DFT results

When Na$_{6}$Mg$_{2}$Al$_{2}$HfSnO$_{12}$ (space group C2, No. 5) is calculated with r2SCAN, the calculated band gap is 4.45 eV.
We ran HSEsol on orthorhombic LaInO3 (space group Pnma) and found that its calculated band gap is 4.43 eV.